DFT results

At the HSE06 level, CaBe3O4 (space group Ama2) shows a modulus of elasticity (HSE06) of 176 GPa, an elastic shear modulus μ at the HSE06 level of 68 GPa, a bulk modulus calculated with the HSE06 hybrid functional of 139 GPa and a specific modulus of 61.9 GPa cm³/g.
According to HSEsol, LiBa2Sr2AlMo2O12 (space group I41/amd) has a calculated VBM–CBM gap of 3.46 eV.
According to r²SCAN, L12 FeNi3(221) has a specific surface energy of 2.52 J/m².
At the r²SCAN+U level, CuTiO3 (space group Cc) shows a V/N of 10.3 A^3/atom.
At the r²SCAN level, Cs3Cu2Br9 (space group R-3c) shows a V/N of 33.7 A^3/atom.
According to PET-OMat, harmonic, on a structure that the potential relaxed and DFT didn't, MoFe3Au3ZnSn (space group P4mm) has a frequency of the softest zone-centre optic mode with a machine-learning interatomic potential (negative when imaginary) of 8 cm-1, an ω_max(Γ) (MLIP, no LO-TO splitting) of 294 cm-1, a minimum phonon frequency over cell-doubling q-points with a machine-learned interatomic potential (negative values denote imaginary frequencies) of -17 cm-1, a wavenumber of the largest imaginary mode from a machine-learned force field (written as negative, 0 if absent) of -17 cm-1 and an upper limit of the phonon spectrum predicted by an ML potential of 295 cm-1.
According to r²SCAN+U, CuAl2O4 (space group I4_1/amd) has a bulk elastic modulus of 206 GPa.
According to r²SCAN+rVV10, Zr2PtSb4 (space group P2_1/m) has a V/N of 23.5 A^3/atom.
According to PET-OMat, harmonic, on a structure that the potential relaxed and DFT didn't, InSbO3 (space group P4_1) has a frequency of the softest zone-centre optic mode with a machine-learning interatomic potential (negative when imaginary) of 54 cm-1, an ω_max(Γ) (MLIP, no LO-TO splitting) of 666 cm-1, a minimum phonon frequency over cell-doubling q-points with a machine-learned interatomic potential (negative values denote imaginary frequencies) of 35 cm-1, a wavenumber of the largest imaginary mode from a machine-learned force field (written as negative, 0 if absent) of 0 cm-1, an upper limit of the phonon spectrum predicted by an ML potential of 691 cm-1 and an average phonon frequency from a machine-learning interatomic potential of 287 cm-1.
At the r²SCAN+rVV10 level, Zn2In2Se5 (space group Pc) shows a V/N of 25.3 A^3/atom.
According to r²SCAN+rVV10, Ti2WO7 (space group P2_1/c) has a magnetic moment of 0.00 Bohr magnetons per atom.
At the r²SCAN level, Zr4Ti3TaMn12Ni4 (space group R3) (remark: the magnetic order is undecided) shows a magnetic moment of 0.53 Bohr magnetons per atom.